Calculated properties

formula	case	functional	remark	result
Ti–O bond cleavage in TiF$_{3}$-OTi(OH)$_{3}$ (a cluster model of TiO$_{2}$) by HF in aqueous solution	3 additional explicit waters, etchant concentration 1 mol/L, via initial coordination of the entering group to the metal	r²SCAN-D4/SMD//B3LYP-D4	this method missed its lab check; the metal has fewer neighbors than in many solids, so may react far more easily than its film; the metal may hold too few waters; ωB97M-V's barriers on metals are below measured ones; forms with a further bridge, which can be much lower, were left out	log10 of the Eyring rate per bond in s⁻¹ (25 °C, 1 mol/L of etchant) 3.6
aqueous cleavage of the Ge-O bond of GeH2(GeH3)-OH (a cluster model of germanium) by OH⁻	plus 3 explicit H2O, etchant conc. 1 M, proceeding associatively	PBE0-D3(BJ)/SMD//B3LYP-D4	this method missed its lab check; the change with temperature is unreliable	log10 of the Eyring rate per bond in s⁻¹ (80 °C, 1 mol/L of etchant) 5.0
wet HF etch of the Si-O bond of SiF$_{3}$-OAl(OH)$_{3}$⁻ (Al-silicate cluster)	plus 3 explicit H2O, etchant conc. 1 M, proceeding associatively	LC-ωPBE-D3(BJ)/SMD//B3LYP-D4	this method missed its lab check; the change with temperature is unreliable; the metal has fewer neighbors than in many solids, so may react far more easily than its film; the metal may hold too few waters; forms with a further bridge, which can be much lower, were left out	log10 of the Eyring rate per bond in s⁻¹ (80 °C, 1 mol/L of etchant) 7.5
Si-O bond scission of the OSG cluster model Si(CH$_{3}$)$_{2}$(OH)-OSiH$_{3}$ by aqueous HO$_{2}$⁻ (the HO$_{2}$⁻ O-O bond preserved)	plus 3 explicit H2O, etchant conc. 1 M, proceeding associatively	r²SCAN-D4/SMD//B3LYP-D4	this method missed its lab check; the change with temperature is unreliable	log10 of the Eyring rate per bond in s⁻¹ (80 °C, 1 mol/L of etchant) 3.6